Simulation summary

| Formula | System | Method | Remark | Effective coordination number in cation layer 7 (counted from the face with the higher vacuum level) | Effective coordination number in cation layer 8 (counted from the face with the higher vacuum level) | Effective coordination number in cation layer 9 (counted from the face with the higher vacuum level) | Effective coordination number in cation layer 10 (counted from the face with the higher vacuum level) | Effective coordination number in cation layer 11 (counted from the face with the higher vacuum level) | Effective coordination number in cation layer 12 (counted from the face with the higher vacuum level) |
|---|---|---|---|---|---|---|---|---|---|
| a free-standing (110) film of 12 cation layers cut from anatase (I41/amd) TiO2 | with 3 H2O taken up on each face per 25 Å² cell | r2SCAN+rVV10 | not checked against measurements; some molecules are loosely bound and turn easily; sensitive to the arrangement of H | 6.0 | 6.0 | 6.0 | 6.0 | 5.9 | 5.4 |